PET-OMat-S (machine-learned potential) run on Cd4S3Te (space group P3m1) finished: atomic volume = 28.5 A^3/atom
PBE run on Ag2 Al1 Mg1 (space group Fm-3m, no. 225) finished: atomic volume = 17.3 A^3/atom